DFT results

Formula	Space group	Functional	Magnetic moment [Bohr magnetons per atom]
beta-Co2As2O7	C2/m	r2SCAN+U	0.00
tetragonal HgZnAs2	P42/m	DFT (r2SCAN)	0.00
monoclinic AlB	P2/m	DFT (r2SCAN)	0.00
α-Sr3(PO4)2	R-3m	DFT (r2SCAN)	0.00
rhombohedral CrMoF6	R-3	r2SCAN+U	0.00
trigonal HfIrSiTe6	P312	r2SCAN+rVV10	0.00
Cu3GaO6	Ia-3	DFT (r2SCAN)	0.00
hexagonal LaSc3Si3	P63/mmc	DFT (r2SCAN)	0.00